Computed values

| formula | system | functional | remark | Gibbs energy of reaction at 25 °C [kJ/mol] |
|---|---|---|---|---|
| aqueous-phase reaction between H2O and In(OH)2(AsH2)(H2O) forming AsH3 and In(OH)3(H2O) | undissociated molecules at 1 mol/L in pure water, no explicit solvent | ωB97M-V/C-PCM//B3LYP-D4 | checked against only a few measurements | 41.1 |